Q: What does RPBE//rev-vdW-DF2 give for the elementary step Al(CH₃)₃F* + * → Al(CH₃)₂F* + CH₃* on Mo(321) (remark: a bond is so stretched that an adsorbate may be little more than its pieces; the barrier may be far too high, as the path may not begin at the reactant's lowest pose; the path may not begin at the reactant's pose)?
A: The forward activation barrier from the adsorbed reactant is 0.25 eV.